Computed values

Crystal & Space group & System & Method & Deepest defect transition level, from the nearer of the VBM and CBM [eV] \\
\hline
In3AlGeSiAs4 & Cm, no. 8 & point defect Va_{In} & r2SCAN+rVV10, against HSE06's band edges & 0.44 \\